Within HSE, Na on Al's site in α-Al2O3 (space group R-3c) is found to have a magnitude of the Na displacement from its lattice site for defect charge 0 of 0.19 angstrom.